Calculated properties

crystal & symmetry & system & method & remark & result \\
\hline
zinc blende SiGe & - & point defect Si$_{i}$, ordered alloy phase, net charge -1, electron spin 1/2, defect symmetry close to C1 & PBEsol on HSE06 geometries & the state is in doubt; probably depends on the cell's size & net unpaired spin on all germanium atoms combined 0.47 electrons; net unpaired spin on all silicon atoms combined 0.53 electrons \\
Si-I & - & (Ge$_{Si}$ + Si$_{i}$) complex, charge state +1, total spin 1/2, point group approx. Cs & DD-PBE0 on HSE06 geometries & this charge is never the stable one & net unpaired spin on all germanium atoms combined 0.02 electrons; net unpaired spin on all silicon atoms combined 0.98 electrons \\
α-quartz GeO$_2$ & P3$_1$21 & (Vac$_{O}$ + Vac$_{O}$) complex, q = -1, S = 1/2, approximately C2 symmetry & r2SCAN on HSE06 geometries & - & net unpaired spin on all germanium atoms combined 0.64 electrons; net unpaired spin on all oxygen atoms combined 0.36 electrons \\